First-principles data

* AgBe3AlS5 (P31m, No. 157): DFT-r2SCAN V/N 16.1 Å^3/atom
* RhBe3 (P-3m1, No. 164): DFT-r2SCAN V/N 9.4 Å^3/atom